First-principles data

| Crystal | Case | Theory | Remark | Result |
|---|---|---|---|---|
| the aqueous cleavage of the Ge-Cl bond of Ge(OH)3-Cl by H2O2 (keeping its O-O bond) | 3 further explicit waters, etchant at 1 mol/L, associative path | LC-ωPBE-D3(BJ)/SMD//B3LYP-D4 | this method missed its lab check | Gibbs energy barrier at 25 °C (largest rise from the reactants or any minimum reached first) 56.4 kJ/mol; log10 of the Eyring rate per bond in s⁻¹ (25 °C, 1 mol/L of etchant) 2.9 |
| aqueous cleavage of the Si-Si bond of Si(SiH3)(PH2)(OH)-SiH3 (a cluster model of silicon with phosphorus) by HF | 3 additional explicit water molecules, 1 M etchant, associative pathway, not the lowest path found | ωB97M-V/C-PCM//B3LYP-D4 | this method missed its lab check | Gibbs energy barrier at 25 °C (largest rise from the reactants or any minimum reached first) 107.0 kJ/mol |
| the aqueous oxidation of the Ge-Si bond of GeH-Si at a corner of a ten-atom cage cut from silicon and capped with H, as on a (111) face, with Si elsewhere (a cluster model of SiGe) by H2O2 | 3 further explicit waters, etchant at 1 mol/L, an alternative to the lowest path found, one-step oxidation | ωB97M-V/SMD//B3LYP-D4 | this method missed its lab check; ωB97M-V's barriers for Ge and SiGe are far above those from measured etch rates | Gibbs energy barrier at 25 °C (largest rise from the reactants or any minimum reached first) 137.4 kJ/mol |
| the aqueous cleavage of the Si-N bond of Si(NH2)3-NHBH2 (a cluster model of SiBN) by HF2⁻ | 3 further explicit waters, etchant at 1 mol/L, an alternative to the lowest path found, associative path | PBE0-D3(BJ)/SMD//B3LYP-D4 | this method missed its lab check; ωB97M-V's Si-N barriers are far below those from measured etch rates | Gibbs energy barrier at 25 °C (largest rise from the reactants or any minimum reached first) 97.9 kJ/mol |
| reaction of the GaN model cluster Ga(OH)2(H2O)-NHGa(OH)2(H2O) with two molecules of HF in water that breaks the Ga–N bond | extra explicit H2O: 3, etchant: 1 mol/L, preassociated, pathway: metal binds incoming ligand first | LC-ωPBE-D3(BJ)/SMD//B3LYP-D4 | this method missed its lab check; rough, as its top isn't a saddle; the metal has fewer neighbors than in many solids, so may react far more easily than its film; the metal may hold too few waters; ωB97M-V's barriers on metals are below measured ones; forms with a further bridge, which can be much lower, were left out | Gibbs energy barrier at 25 °C (largest rise from the reactants or any minimum reached first) 64.7 kJ/mol; log10 of the Eyring rate per bond in s⁻¹ (25 °C, 1 mol/L of preassociated etchant) 1.5 |
| HF-mediated Si–Sn bond scission in the SiGeSn model cluster SiF3-SnH3 in water | 3 additional explicit water molecules, 1 M etchant, associative pathway, not the lowest path found | PBE0-D3(BJ)/SMD//B3LYP-D4 | this method missed its lab check | Gibbs energy barrier at 25 °C (largest rise from the reactants or any minimum reached first) 65.0 kJ/mol |
| the aqueous oxidation of the Si-H bond of Si(BH3⁻)(SiH3)(OH)-H (a cluster model of silicon with boron) by HO2⁻ | 3 further explicit waters, etchant at 1 mol/L, multistep oxidation | ωB97M-V/C-PCM//B3LYP-D4 | this method missed its lab check; continuum solvation is poor at so high a charge | Gibbs energy barrier at 25 °C (largest rise from the reactants or any minimum reached first) 87.6 kJ/mol; log10 of the Eyring rate per bond in s⁻¹ (25 °C, 1 mol/L of etchant) -2.6 |
| breaking of the Si-N bond by H2F3⁻(aq) in SiN_x modeled as the cluster Si(NH2)2F-NHSiH3 | associative attack at 1 molar etchant, with 3 more water molecules included explicitly | PBE0-D3(BJ)/SMD//B3LYP-D4 | this method missed its lab check; probably overstates the barrier, as another protonated group would leave first; ωB97M-V's Si-N barriers are far below those from measured etch rates | Gibbs energy barrier at 25 °C (largest rise from the reactants or any minimum reached first) 42.8 kJ/mol; log10 of the Eyring rate per bond in s⁻¹ (25 °C, 1 mol/L of etchant) 5.3 |
| H3O⁺-mediated Ga–P bond hydrolysis in Ga(OH)2(H2O)–PH2 (GaP cluster model) in aqueous solution | explicit solvation by 3 extra waters, 1 molar etchant, hydrolytic mechanism | ωB97M-V/SMD//B3LYP-D4 | this method missed its lab check; the metal has fewer neighbors than in many solids, so may react far more easily than its film; the metal may hold too few waters; ωB97M-V's barriers on metals are below measured ones | Gibbs energy barrier at 25 °C (largest rise from the reactants or any minimum reached first) 67.5 kJ/mol; log10 of the Eyring rate per bond in s⁻¹ (25 °C, 1 mol/L of etchant) 1.0 |
| aqueous cleavage of the Si-Si bond of Si(OSiH3)(SiH3)2-SiH3 (a cluster model of silicon under its native oxide) by water | extra explicit H2O: 3, medium: pure water, mechanism: associative | LC-ωPBE-D3(BJ)/SMD//B3LYP-D4 | this method missed its lab check; a lower path may exist | Gibbs energy barrier at 25 °C (largest rise from the reactants or any minimum reached first) 119.9 kJ/mol; log10 of the Eyring rate per bond in s⁻¹ (25 °C, in pure water) -8.2 |
| the aqueous oxidation of the Ge-Ge bond of GeH(GeH3)(OH)-GeH3 (a cluster model of germanium) by H2O2 | 3 further explicit waters, etchant at 1 mol/L, an alternative to the lowest path found, one-step oxidation | r²SCAN-D4/SMD//B3LYP-D4 | this method missed its lab check; ωB97M-V's barriers for Ge and SiGe are far above those from measured etch rates | Gibbs energy barrier at 25 °C (largest rise from the reactants or any minimum reached first) 92.1 kJ/mol |
| the aqueous cleavage of the Ge-Si bond of Ge(SiH3)(OH)2-SiH3 (a cluster model of SiGe) by water | 3 further explicit waters, in pure water, associative path | DLPNO-CCSD(T)/CBS//B3LYP-D4 plus ωB97M-V/SMD solvation | this method missed its lab check; ωB97M-V's barriers for Ge and SiGe are far above those from measured etch rates | Gibbs energy barrier at 25 °C (largest rise from the reactants or any minimum reached first) 174.9 kJ/mol; log10 of the Eyring rate per bond in s⁻¹ (25 °C, in pure water) -17.9 |
| the aqueous cleavage of the Si-N bond of Si(NH2)2F-NH2 (a cluster model of silicon nitride) by acid hydrolysis with H3O⁺ | 3 further explicit waters, etchant at 1 mol/L, a second alternative to the lowest path found, associative path | ωB97M-V/C-PCM//B3LYP-D4 | this method missed its lab check; ωB97M-V's Si-N barriers are far below those from measured etch rates | Gibbs energy barrier at 25 °C (largest rise from the reactants or any minimum reached first) 48.1 kJ/mol |
| the aqueous cleavage of the Si-C bond of Si(CH2SiH3)(OH)2-CH2SiH3 (a cluster model of SiC or SiCO) by HF2⁻ | 3 further explicit waters, etchant at 1 mol/L, associative path | PBE0-D3(BJ)/SMD//B3LYP-D4 | this method missed its lab check | Gibbs energy barrier at 25 °C (largest rise from the reactants or any minimum reached first) 148.4 kJ/mol; log10 of the Eyring rate per bond in s⁻¹ (25 °C, 1 mol/L of etchant) -13.2 |
| the aqueous cleavage of the Si-Ge bond of SiF3-GeH3 (a cluster model of SiGe) by HF | 3 further explicit waters, etchant at 1 mol/L, associative path | DLPNO-CCSD(T)/CBS//B3LYP-D4 plus ωB97M-V/SMD solvation | this method missed its lab check; a lower path may exist; ωB97M-V's barriers for Ge and SiGe are far above those from measured etch rates | Gibbs energy barrier at 25 °C (largest rise from the reactants or any minimum reached first) 93.4 kJ/mol; log10 of the Eyring rate per bond in s⁻¹ (25 °C, 1 mol/L of etchant) -3.6 |
| HF2⁻-mediated Zr–O bond scission in the ZrO2 model cluster ZrF3-OZr(OH)3 in water | 3 added explicit waters, c(etchant) = 1 mol/L, via initial addition of the new group to the metal | r²SCAN-D4/SMD//B3LYP-D4 | this method missed its lab check; the metal has fewer neighbors than in many solids, so may react far more easily than its film; the metal may hold too few waters; ωB97M-V's barriers on metals are below measured ones; forms with a further bridge, which can be much lower, were left out | Gibbs energy barrier at 25 °C (largest rise from the reactants or any minimum reached first) 45.6 kJ/mol; log10 of the Eyring rate per bond in s⁻¹ (25 °C, 1 mol/L of etchant) 4.8 |
| aqueous-phase silicon–oxygen bond scission by H3PO4 in silicon oxynitride modeled as the Si(OSiH3)2(NH2)-OSiH3 cluster | associative attack at 1 molar etchant, with 3 more water molecules included explicitly | LC-ωPBE-D3(BJ)/SMD//B3LYP-D4 | this method missed its lab check; probably overstates the barrier, as another protonated group would leave first | Gibbs energy barrier at 25 °C (largest rise from the reactants or any minimum reached first) 53.2 kJ/mol; log10 of the Eyring rate per bond in s⁻¹ (25 °C, 1 mol/L of etchant) 3.5 |
| Si-Si oxidation in Si(GeH3)2(OH)-SiH3 (SiGe model cluster) by H2O2(aq) | 1 M etchant, 3 extra explicit solvent waters, competing path to the lowest found, oxidation in multiple steps | PBE0-D3(BJ)/SMD//B3LYP-D4 | this method missed its lab check | Gibbs energy barrier at 25 °C (largest rise from the reactants or any minimum reached first) 103.9 kJ/mol |
| aqueous Si-O bond scission in Si(OSiH3)2(CH3)-OSiH3 (low-k OSG cluster model) by 2 HF | adduct-free direct pathway, 1 M etchant as a preformed complex, 3 added explicit waters | ωB97M-V/SMD//B3LYP-D4 | this method missed its lab check | Gibbs energy barrier at 25 °C (largest rise from the reactants or any minimum reached first) 75.3 kJ/mol; log10 of the Eyring rate per bond in s⁻¹ (25 °C, 1 mol/L of preassociated etchant) -0.4 |
| aqueous etch step in which H2O, aided by the F⁻ ion, breaks the Si-O bond of the SiO2 model cluster Si(OH)2F-OSi(OH)3 | associative attack at 1 molar etchant, with 3 more water molecules included explicitly | r²SCAN-D4/SMD//B3LYP-D4 | this method missed its lab check | Gibbs energy barrier at 25 °C (largest rise from the reactants or any minimum reached first) 61.3 kJ/mol; log10 of the Eyring rate per bond in s⁻¹ (25 °C, 1 mol/L of etchant) 2.1 |
| OH⁻ attack on Si(SiH3)3–F (molecular model of silicon after a halogen etch) in water with rupture of the Si–F bond | associative attack at 1 molar etchant, with 4 more water molecules included explicitly | LC-ωPBE-D3(BJ)/SMD//B3LYP-D4 | this method missed its lab check | Gibbs energy barrier at 25 °C (largest rise from the reactants or any minimum reached first) 16.0 kJ/mol; log10 of the Eyring rate per bond in s⁻¹ (25 °C, 1 mol/L of etchant) 10.0 |
| OH⁻-induced B–O cleavage of the anionic cluster [B(OH)F2-OSiH3]⁻ (a borosilicate glass model) in water | reactants plus 3 explicit H2O, etchant conc. 1 M, dissociative mechanism | LC-ωPBE-D3(BJ)/SMD//B3LYP-D4 | this method missed its lab check; continuum solvation is poor at so high a charge | Gibbs energy barrier at 25 °C (largest rise from the reactants or any minimum reached first) 103.7 kJ/mol; log10 of the Eyring rate per bond in s⁻¹ (25 °C, 1 mol/L of etchant) -5.4 |
| Si-H scission by OH⁻ (aq., Si(GeH3)F2-H cluster for SiGe) | 3 additional explicit water molecules, 1 M etchant, associative pathway, not the lowest path found | LC-ωPBE-D3(BJ)/SMD//B3LYP-D4 | this method missed its lab check; rough, as a constrained structure stands in for a saddle | Gibbs energy barrier at 25 °C (largest rise from the reactants or any minimum reached first) 88.9 kJ/mol |
| H3PO4-mediated Y–O bond scission in the Y2O3 model cluster YCl2(H2O)-OY(OH)2(H2O) in water | 3 added explicit waters, c(etchant) = 1 mol/L, via initial addition of the new group to the metal | r²SCAN-D4/SMD//B3LYP-D4 | this method missed its lab check; the metal has fewer neighbors than in many solids, so may react far more easily than its film; the metal may hold too few waters; ωB97M-V's barriers on metals are below measured ones; forms with a further bridge, which can be much lower, were left out | Gibbs energy barrier at 25 °C (largest rise from the reactants or any minimum reached first) 43.5 kJ/mol; log10 of the Eyring rate per bond in s⁻¹ (25 °C, 1 mol/L of etchant) 5.2 |